Q: What does OFR2 give for Bi2SnTeSe4 (P1) (remark: doubtful)?
A: The hole effective mass mh* harmonically averaged over directions is 0.499 m0.

Q: What does N12 give for chalcopyrite ZnSiP2 (I-42d) ((110) biaxial strain, ε = -1.6%)?
A: The hole effective mass mh* harmonically averaged over directions is 0.306 m0, the energy relative to the unstrained structure is 6.475 meV per atom and the mean in-plane normal stress in the tension-positive convention is -3.400 GPa.
As measured, unstrained ZnSiP2 (I-42d) has a hole mass of 0.4 m_e.

Q: What does DFT (PBEsol) give for F6 Ge1 Li1 Rb1 (P312) (remark: doubtful)?
A: The hole effective mass mh* harmonically averaged over directions is 7.798 m0.

Q: What does r²SCAN+D3(BJ) give for C8H4Cl2N2 (C2/c) (at 4 GPa)?
A: The hole effective mass mh* harmonically averaged over directions is 1.291 m0.

Task: estimate the r2SCAN meta-GGA result for Pb4SSeTe2 (Imma) (+4.5% shear strain between [010] and [001]).
Answer: hole effective mass mh* harmonically averaged over directions 0.134 m0, energy relative to the unstrained structure 3.376 meV per atom and shear stress σs 0.766 GPa

Task: estimate the WC result for cubic double perovskite Ba2YNbO6 (ε_[111] = +1%, uniaxial) (remark: doubtful).
Answer: hole effective mass mh* harmonically averaged over directions 1.380 m0

Task: estimate the mBJ result for As5 B6 Sb1 (Pm).
Answer: hole effective mass mh* harmonically averaged over directions 0.271 m0 and median energy of optical excitations 5.869 eV

Task: estimate the rVV10 result for C16H16N2S4 (P-1) (remark: doubtful).
Answer: hole effective mass mh* harmonically averaged over directions 6.768 m0